First-principles data

HSE06 on r2SCAN geometries gives an O atom (bonded to 3 Ga; 3.17 Å from the defect) at an O vacancy (charge 0; the missing O was bonded to 2 Ga and 1 Zn; nearest metals Ga at 1.5 Å, Ga at 1.7 Å, Zn at 2.6 Å, Zn at 3.2 Å and Ga at 3.6 Å) in a-GaZnO (Ga:Zn = 2:1) (remark: such values missed their lab check; a learned potential made the glass; the sign means little, as η is near 1) a nuclear quadrupole coupling constant C_Q of ¹⁷O of 5.62 MHz.
harmonic transition-state theory on optB88-vdW//rev-vdW-DF2 gives the reaction TiF2* → TiF* + F* on Al-terminated γ-TiAl(110) precovered with 17.5 Al per nm² (supercell area of 1.37 nm²) (remark: the same calculation in rev-vdW-DF2 missed its lab check on clean surfaces' barriers) a log10(k_1/s⁻¹), forward step, T = 200 °C of 7.2, a log10(k_1/s⁻¹), forward step, T = 300 °C of 8.2, a log10(k_1/s⁻¹), forward step, T = 400 °C of 9.0 and a log10 k_b (s⁻¹ per site, unit coverages) at 300 °C of 8.8.